Simulation summary

[LAK on r2SCAN geometries] amorphous Ga-Zn oxide (Ga:Zn = 2:1), Ga atom (bonded to 4 O; 3.72 Å from the defect) at an O vacancy (charge +2; the missing O was bonded to 2 Ga and 1 Zn; nearest metals Ga at 1.9 Å, Ga at 2.0 Å, Zn at 2.0 Å, Zn at 3.2 Å and Ga at 3.3 Å) (remark: such values missed their lab check; a learned potential made the glass; includes a lasting rearrangement of the glass; the sign means little, as η is near 1): ⁷¹Ga C_Q = 12.8 MHz
[r2SCAN meta-GGA] amorphous In-Ga oxide (In:Ga = 1:5), Ga atom (bonded to 4 O; 3.79 Å from the defect) at an O vacancy (charge +2; the missing O was bonded to 3 Ga; nearest metals Ga at 1.8 Å, Ga at 1.9 Å, Ga at 3.3 Å, Ga at 3.5 Å and Ga at 3.6 Å) (remark: such values missed their lab check; a learned potential made the glass; includes a lasting rearrangement of the glass): ⁷¹Ga C_Q = 24.0 MHz, asymmetry parameter of the nuclear quadrupole interaction = 0.70
[HSE06 on r2SCAN geometries] gallium zinc oxide (amorphous, 5 Ga per 1 Zn), Ga atom (bonded to 4 O at 1.81 to 1.86 Å) (the 3rd highest in coupling of 3 such), defect-free, quenched sample 8 (remark: such values missed their lab check; a learned potential made the glass): ⁷¹Ga C_Q = -9.8 MHz
[LAK on r2SCAN geometries] amorphous 1:4:1 indium-gallium-zinc oxide, Ga atom (bonded to 4 O; 3.60 Å from the defect) at an O vacancy holding one H (charge -1; as H on metal; the missing O was bonded to 2 Ga and 1 Zn; nearest metals Ga at 1.3 Å, Ga at 1.7 Å, Zn at 2.1 Å, Ga at 3.0 Å and Ga at 3.5 Å) (remark: such values missed their lab check; a learned potential made the glass; metals trap two of the electrons, and in HSE06 such forms are almost never as stable as charge +1): ⁷¹Ga C_Q = 19.9 MHz
[r2SCAN meta-GGA] amorphous In-Ga-Zn oxide (In:Ga:Zn = 2:3:1), Ga atom (bonded to 4 O; 3.15 Å from the defect) at an O vacancy with one H 4.2 Å away (charge -1; as H on metal; the missing O was bonded to 2 In and 2 Ga; the metals nearest to the vacant site are In at 1.6 Å, Zn at 1.8 Å, Ga at 1.9 Å, Ga at 3.1 Å and Ga at 3.6 Å) (remark: such values missed their lab check; a learned potential made the glass; it may ionize in a larger cell; metals trap two of the electrons, and in HSE06 such forms are almost never as stable as charge +1): ⁷¹Ga C_Q = -22.3 MHz, asymmetry parameter of the nuclear quadrupole interaction = 0.43
[HSE06 on r2SCAN geometries] amorphous 2:1:3 indium-gallium-zinc oxide, Ga atom (bonded to 5 O; 3.60 Å from the defect) at an O vacancy (charge 0; the missing O was bonded to 2 In and 1 Zn; nearest metals In at 2.0 Å, Zn at 2.3 Å, In at 2.6 Å, Zn at 2.6 Å and In at 3.0 Å) (remark: such values missed their lab check; a learned potential made the glass; it may ionize in a larger cell): ⁷¹Ga C_Q = -12.7 MHz
[r2SCAN meta-GGA] amorphous In-Ga-Zn oxide (In:Ga:Zn = 1:3:2), Ga atom (bonded to 4 O; 3.71 Å from the defect) at an O vacancy (charge 0; the missing O was bonded to 2 Ga and 1 Zn; nearest metals Ga at 1.5 Å, Ga at 1.6 Å, Zn at 1.9 Å, Ga at 3.5 Å and Zn at 3.5 Å) (remark: such values missed their lab check; a learned potential made the glass): ⁷¹Ga C_Q = -18.9 MHz, asymmetry parameter of the nuclear quadrupole interaction = 0.21
[HSE06 on r2SCAN geometries] amorphous 3:2:1 indium-gallium-zinc oxide, Ga atom (bonded to 5 O; 3.70 Å from the defect) at an O vacancy (charge 0; the missing O was bonded to 3 In and 1 Ga; nearest metals In at 1.9 Å, In at 2.1 Å, In at 2.4 Å, Ga at 2.4 Å and Ga at 3.7 Å) (remark: such values missed their lab check; a learned potential made the glass; it may ionize in a larger cell): ⁷¹Ga C_Q = -23.3 MHz
[HSE06 on r2SCAN geometries] gallium zinc oxide (amorphous, 1 Ga per 2 Zn), Ga atom (bonded to 4 O at 1.83 to 1.88 Å) (the lower in coupling of 2 such), defect-free, quenched sample 6 (remark: such values missed their lab check; a learned potential made the glass): ⁷¹Ga C_Q = -13.2 MHz
[LAK on r2SCAN geometries] gallium zinc oxide (amorphous, 1 Ga per 1 Zn), Ga atom (bonded to 4 O; 3.92 Å from the defect) at an O vacancy (charge 0; the missing O was bonded to 2 Ga and 1 Zn; nearest metals Ga at 1.4 Å, Zn at 1.8 Å, Ga at 2.0 Å, Zn at 3.1 Å and Zn at 3.2 Å) (remark: such values missed their lab check; a learned potential made the glass): ⁷¹Ga C_Q = -13.3 MHz
[HSE06 on r2SCAN geometries] a-InGaZnO4 at a low density of 5.53 g/cm³, Ga atom (bonded to 4 O; 2.57 Å from the defect) at two interstitial H from a split H2 (charge 0; as one H on metal and a hydroxyl; the metals nearest to either H are Zn at 1.7 Å, Zn at 1.7 Å, Zn at 2.3 Å, Ga at 2.4 Å and Ga at 2.6 Å) (remark: such values missed their lab check; a learned potential made the glass): ⁷¹Ga C_Q = 9.2 MHz
[r2SCAN meta-GGA] amorphous In-Ga oxide (In:Ga = 1:2), Ga atom (bonded to 5 O at 1.85 to 2.05 Å), defect-free, quenched sample 6 (remark: such values missed their lab check; a learned potential made the glass): ⁷¹Ga C_Q = 13.1 MHz, asymmetry parameter of the nuclear quadrupole interaction = 0.44
[HSE06 on r2SCAN geometries] indium gallium oxide (amorphous, 2 In per 1 Ga), Ga atom (bonded to 5 O at 1.85 to 2.29 Å), defect-free, quenched sample 4 (remark: such values missed their lab check; a learned potential made the glass): ⁷¹Ga C_Q = 20.2 MHz
[HSE06 on r2SCAN geometries] amorphous-phase Ga2O3, Ga atom (bonded to 4 O; 3.96 Å from the defect) at an O vacancy (charge 0; the missing O was bonded to 4 Ga; nearest metals Ga at 1.2 Å, Ga at 1.7 Å, Ga at 2.2 Å, Ga at 2.5 Å and Ga at 3.5 Å) (remark: such values missed their lab check; a learned potential made the glass): ⁷¹Ga C_Q = 11.6 MHz
[r2SCAN meta-GGA] indium gallium oxide (amorphous, 3 In per 1 Ga), Ga atom (bonded to 4 O; 2.89 Å from the defect) at an O vacancy (charge 0; the missing O was bonded to 4 In; nearest metals In at 1.7 Å, In at 2.3 Å, In at 2.6 Å, In at 2.7 Å and Ga at 2.9 Å) (remark: such values missed their lab check; a learned potential made the glass; it may ionize in a larger cell): ⁷¹Ga C_Q = 21.7 MHz, asymmetry parameter of the nuclear quadrupole interaction = 0.26
[HSE06 on r2SCAN geometries] amorphous 1:3:6 indium-gallium-zinc oxide, Ga atom (bonded to 4 O at 1.81 to 1.86 Å), defect-free, quenched sample 7 (remark: such values missed their lab check; a learned potential made the glass): ⁷¹Ga C_Q = -13.6 MHz
[LAK on r2SCAN geometries] indium gallium oxide (amorphous, 1 In per 1 Ga), Ga atom (bonded to 5 O; 2.47 Å from the defect) at interstitial H (charge +1; as a hydroxyl; nearest metals Ga at 2.4 Å, Ga at 2.5 Å, In at 2.6 Å, In at 2.6 Å and In at 2.7 Å) (remark: such values missed their lab check; a learned potential made the glass): ⁷¹Ga C_Q = -22.2 MHz
[r2SCAN meta-GGA] amorphous In-Ga-Zn oxide (In:Ga:Zn = 1:2:1), Ga atom (bonded to 4 O; 3.16 Å from the defect) at an O vacancy (charge +2; the missing O was bonded to 1 In and 2 Ga; nearest metals In at 2.4 Å, Ga at 2.4 Å, Zn at 2.7 Å, Zn at 2.8 Å and Zn at 3.0 Å) (remark: such values missed their lab check; a learned potential made the glass; the sign means little, as η is near 1): ⁷¹Ga C_Q = -10.3 MHz, asymmetry parameter of the nuclear quadrupole interaction = 0.97